Computed values

At the LDA level, the polar Pca2₁ phase of ZrO₂ with 25 cat.% Ti (σ = 0, single SQS configuration, Zr₂₄Ti₈O₆₄) (remark: not checked against measurements) shows a lattice constant a of 5.155 Å, a lattice constant b of 4.927 Å and a lattice constant c of 4.963 Å.
According to r²SCAN, a complex of a silicon atom occupying a hafnium lattice site and hydrogen at an interstitial site in polar orthorhombic hafnium(IV) oxide (Pca2₁, orthorhombic) (charge -1, C1 symmetry, atom: the defect's Si, with 1 H and 3 O as neighbours) has a single-atom (Einstein) wavenumber (stiffest axis, with all other atoms held) of 682 cm-1, a single-atom (Einstein) wavenumber (middle axis, with all other atoms held) of 614 cm-1 and a single-atom (Einstein) wavenumber (softest axis, with all other atoms held) of 573 cm-1.
According to r2SCAN+rVV10, a shorted capacitor of polar (Pca21) HfO2 (001) between SrO-ended SrVO3(001) electrodes (8 cation planes thick, cubic perovskite SrVO3 strained to fit the film, abrupt single-domain model, polarization counted from cubic fluorite, at the interface that the polarization points away from) (remark: not checked against measurements; the electrode is strained by up to 7.2%) has a distance from the film's outermost cations to the electrode's first plane of 3.20 Å, a buckling of the electrode's first plane of 0.32 Å, a Bader charge of the nearer half of the electrode of 2.49 e/nm², a mean Bader charge of the film's outermost O of -1.33 e and a greatest height of the film's O beyond its outermost cations of 1.23 Å.
According to HSE06, wurtzite AlN alloyed with Li and Ta at 4.17% and 4.17% of the cation sites, respectively (σ = 0, single SQS configuration, Al₄₄Li₂Ta₂N₄₈) has a static permittivity perpendicular to c (at fixed strain) of 8.17 and a static permittivity along c (at fixed strain) of 10.31.
At the r2SCAN-D4/SMD//B3LYP-D4 level, the aqueous oxidation of the Ge-Si bond of GeH2(SiH3)-SiH3 (a cluster model of SiGe) by HOCl (3 further explicit waters, etchant at 1 mol/L, one-step oxidation) (remark: this method missed its lab check) shows a Gibbs energy of the reactant complex relative to the separated reactants (25 °C) of 29.8 kJ/mol, a Gibbs energy of the transition state relative to the separated reactants (Ge-O forms, Si-O forms, Ge-Si breaks, O-Cl breaks and H transfer, 25 °C) of 67.2 kJ/mol and a Gibbs energy of the product complex relative to the separated reactants (25 °C) of -333.3 kJ/mol.
According to r²SCAN, a Ga atom (neighbours O at 1.80, 1.83, 1.87 and 1.96 Å; nearest metal Ga at 2.96 Å; 2.59 Å from the defect) at interstitial H (charge 0; as H on metal; nearest metals Zn at 1.6 Å, Ga at 2.6 Å, Zn at 3.2 Å, Ga at 3.4 Å and In at 3.4 Å) in a-InGaZnO (In:Ga:Zn = 1:2:1) (remark: a learned potential made the glass; the structure isn't a minimum in HSE06; this method's Ga and In couplings were 30 to 70% too small in two measured radicals; the isotropic part lacks core polarization; this form is never the stable one in HSE06) has an isotropic ⁶⁹Ga hyperfine coupling of -18.0 MHz, a principal ⁶⁹Ga hyperfine value (smallest in size) of -17.6 MHz, a principal ⁶⁹Ga hyperfine value (middle in size) of -17.9 MHz and a principal ⁶⁹Ga hyperfine value (largest in size) of -18.4 MHz.
According to r2SCAN + Boltzmann transport with a constant mean free path, WAs2 (C2/m) (r2SCAN structure, axes b < c < a) (remark: this method missed its lab check; the bands' parts of the mean Hall coefficient nearly cancel, so unequal scattering could change even its sign; so anisotropic that a polycrystal's value can lie far from the mean) has an apparent carrier density from the size of the mean Hall coefficient at 295 K of 4.64 ×10²² cm⁻³ and a Hall mobility at 295 K per nm of mean free path of 0.573 cm²/(V s).
According to ωB97X-D3(BJ), gaseous GaBr3(OMe2) (name: tribromo(dimethyl ether)gallium) has a zero-point energy of 2.338 eV.
At the GGA-PBEsol level, the (10-13)[1-210] symmetric tilt grain boundary in AlB2-type TiB2 (remark: not checked against measurements) shows a work of separation of 5.76 J/m².
At the B2GP-PLYP-D3(BJ)//ωB97X-D3(BJ) level, the gas-phase electron-impact dissociative ionization GaBr₂ + e⁻ → Br⁺ + GaBr + 2e⁻ (remark: not checked against measurements) shows a thermochemical threshold energy at 0 K of 13.23 eV.
According to transition-state theory on rev-vdW-DF2//r2SCAN+rVV10, the reaction Hf(NMe2)4 → Hf(NMe2)3* + NMe2* (Hf(NMe2)4 = tetrakis(dimethylamido)hafnium) at a full inhibitor layer of trimethoxy(propyl)silane (bound by Si(nPr)(OMe)3 → SiC5H13O2* + CH3O*; 1.3 per nm²), less one molecule per cell, on bare C54-TiSi2(001) (1.57 nm² cell, gas at 10 Pa) (remark: not checked against measurements; the product can fall back, so it assumes a further step that takes 1 s; the slab has a lower form; with estimated vibrations) has a log10 of the net rate per site in s⁻¹, ignoring competing reactions (150 °C) of -1.8, a log10 of the net rate per site in s⁻¹, ignoring competing reactions (250 °C) of -1.2 and a log10 of the net rate per site in s⁻¹, ignoring competing reactions (350 °C) of -0.8.
At the r2SCAN with spin–orbit coupling + Boltzmann transport with a constant mean free path level, Ag₂Ge₂Sr (I4/mmm, tetragonal) (r²SCAN geometry) (remark: the same calculation in r2SCAN missed its lab check; a component's sign depends on the scattering that is assumed) shows an ordinary weak-field Hall coefficient at 295 K (negative if electron-like) (field along a) of 0.169 ×10⁻¹⁰ m³/C, an ordinary weak-field Hall coefficient at 295 K (negative if electron-like) (field along c) of -0.648 ×10⁻¹⁰ m³/C and an ordinary weak-field Hall coefficient at 295 K (negative if electron-like) (averaged over directions) of -0.103 ×10⁻¹⁰ m³/C.
According to transition-state theory on RPBE//r2SCAN+rVV10, the etch step Cl2(g) → Cl (on a further Si) + Cl (on a further Si), with the surface's Si-Si and Si-Si parted (the first reaction of Cl2 near the Ge-Si back bond of (*Si)GeCl3) on Si(111), with one H on each top Si atom (1.15 nm² cell) (remark: r2SCAN+rVV10 missed its lab check on barriers; another bond may react more easily) has a log10 of the rate of crossing the barrier in s⁻¹ (from the gas at 1 Torr, per free site, 25 °C) of -14.9, a log10 of the rate of crossing the barrier in s⁻¹ (from the gas at 1 Torr, per free site, 250 °C) of -7.5 and a log10 of the rate of crossing the barrier in s⁻¹ (from the gas at 1 Torr, per free site, 600 °C) of -3.5.
At the r2SCAN ΔSCF on r2SCAN+rVV10 geometries level, an N atom (in C2H6N; bonded to 2 C, and to 2 Mo of the surface) of the adsorbed product of the step SiMe3(NMe2) → SiMe3* + NMe2* on bare Mo(110) slab (coverage 0.89 × 10¹⁴ cm⁻²) (remark: its lab check passed, but had no case like this; the product may have lower forms) shows a core-level N 1s binding energy (from the Fermi level, calibrated to one measured line) of 398.44 eV.
According to RPBE//rev-vdW-DF2, the reaction cyclo[CH(SiCl)CHCHCHCH]* → cyclo[CH(Si)CHCHCHCH]* + Cl* on Si-terminated tetragonal MoSi2(112) (remark: not checked against measurements; the surface itself rearranges) has a reaction energy (each species adsorbed separately) of -0.43 eV.
At the rev-vdW-DF2 level, the reaction (Cp)* → cyclo[CCHCHCHCH]* + H* on Si-terminated TiSi(210) (axes b < c < a) (remark: not checked against measurements) shows a reaction energy (each species adsorbed separately) of -0.05 eV.
According to ωB97M-V//r2SCAN+rVV10, the reaction N-SiH3* + NH3 + NH3 → N-SiH2(NH2)* + H2 + NH3 (co-reactant's ligand exchange; following N-H* + SiH3(NiPr2) → N-SiH3* + HNiPr2; the grafted Si is bonded to one NH of the surface) on β-Si3N4(0001) with 6.0 NH2 and 6.0 NH per nm² (1.50 nm² cell) (remark: not checked against measurements) has a co-adsorption energy of both molecules before reaction (negative if bound) of -0.67 eV, a reaction energy (from the separated reactants to the separated products) of -0.48 eV, a reaction energy (from the separated reactants to the adsorbed products, before desorption) of -0.88 eV and a desorption energy of both gaseous products of 0.40 eV.
At the r2SCAN+rVV10 level, a shorted capacitor of polar (Pca21) Hf0.5Zr0.5O2 (001) between Cu(111) electrodes (8 cation planes thick, ordered alloy, fcc Cu strained to fit the film, abrupt single-domain model, polarization counted from cubic fluorite, at the interface that the polarization points away from) (remark: not checked against measurements) shows an areal density of contacts from the film's Hf to the electrode's Cu of 12.6 per nm², a shortest length of contacts from the film's Hf to the electrode's Cu of 2.98 Å and a mean length of contacts from the film's Hf to the electrode's Cu of 3.34 Å.
According to a collision-limit estimate on CCSD(T)//PBE0-D3(BJ), the gas-phase reaction TeCl(NHMe) → TeCl + NHMe (remark: not checked against measurements; spin-orbit coupling is treated only roughly) has a log10 of an upper bound on the high-pressure rate constant in s⁻¹ (200 °C) of -6.0, a log10 of an upper bound on the high-pressure rate constant in s⁻¹ (300 °C) of -1.8 and a log10 of an upper bound on the high-pressure rate constant in s⁻¹ (400 °C) of 1.1.
At the r2SCAN + Boltzmann transport level, Al/Zr-terminated D023 Al3Zr(110) with a flat, clean surface (primitive surface cell) (remark: this method missed its lab check on pure metals) shows a diffuseness 1 - p of electron scattering (share of drift momentum lost, 0 if specular) of 0.360, an added resistivity times thickness per surface of a thick film (averaged over current directions) of 18.11 μΩ cm nm, an added resistivity times thickness per surface of a thick film (current along [1-10]) of 14.40 μΩ cm nm, an added resistivity times thickness per surface of a thick film (current along [001]) of 22.05 μΩ cm nm, a diffuseness 1 - p of electron scattering (share of drift momentum lost, 0 if specular) (before relaxation) of 0.302 and an added resistivity times thickness per surface of a thick film (if it were fully diffuse) of 50.28 μΩ cm nm.
At the LAK + Boltzmann transport with a constant mean free path level, YIrGe2 (Immm) (r2SCAN structure, axes a < b < c) (remark: the same calculation in r2SCAN missed its lab check; so anisotropic that a polycrystal's value can lie far from the mean) shows an ordinary weak-field Hall coefficient at 295 K (negative if electron-like) (field along a) of -24.5 ×10⁻¹⁰ m³/C, an ordinary weak-field Hall coefficient at 295 K (negative if electron-like) (field along b) of 4.71 ×10⁻¹⁰ m³/C, an ordinary weak-field Hall coefficient at 295 K (negative if electron-like) (field along c) of 3.95 ×10⁻¹⁰ m³/C and an ordinary weak-field Hall coefficient at 295 K (negative if electron-like) (averaged over directions) of -5.27 ×10⁻¹⁰ m³/C.
At the r2SCAN+rVV10 level, a wurtzite-phase Al₀.₆₇Sc₀.₃₃N(0001) layer between two aluminum (111) contacts held at the same potential (8 cation planes thick, ordered alloy with zigzag chains of the rarer cation, fcc Al strained to fit the film, abrupt single-domain model, with 2/3 N added for each outermost cation at its top interface, polarized away from the top interface) (remark: not checked against measurements; an electrode reconstructed) shows an out-of-plane electric field in the film (negative if it opposes the polarization) of 0.5 MV/cm.
According to LAK on r2SCAN geometries, an In atom (neighbours O at 2.09, 2.14, 2.16, 2.17 and 2.26 Å; nearest metal Zn at 3.03 Å; 5.8 Å from the defect) at an O vacancy holding one H (charge 0; as H on metal; the missing O was bonded to 2 Ga and 1 Zn; nearest metals Ga at 1.7 Å, Zn at 2.0 Å, Ga at 2.8 Å, Ga at 3.3 Å and Ga at 3.3 Å) in a-InGaZnO (In:Ga:Zn = 1:3:2) (remark: not checked against measurements; a learned potential made the glass; it may ionize in a larger cell; the isotropic part lacks core polarization; this form is never the stable one in HSE06) has an isotropic ¹¹⁵In hyperfine coupling of 45.2 MHz, a principal ¹¹⁵In hyperfine value (smallest in size) of 44.3 MHz, a principal ¹¹⁵In hyperfine value (middle in size) of 45.3 MHz and a principal ¹¹⁵In hyperfine value (largest in size) of 45.9 MHz.
At the LAK on r2SCAN geometries level, an In atom (with a share of the trapped electrons; neighbours O at 2.18, 2.21, 2.27, 2.29 and 2.33 Å; nearest metal In at 2.88 Å; 3.69 Å from the defect) at interstitial H (charge -1; as a hydroxyl; nearest metals Zn at 2.3 Å, Zn at 2.5 Å, In at 2.8 Å, In at 2.8 Å and Zn at 2.9 Å) in a-InGaZnO (In:Ga:Zn = 3:1:2) (remark: such values missed their lab check, which had only other elements; a learned potential made the glass; it may ionize in a larger cell; metals trap two of the electrons, and in HSE06 such forms are almost never as stable as charge +1) shows a quadrupole coupling C_Q of ¹¹⁵In of -118 MHz and a field-gradient asymmetry η of 0.04.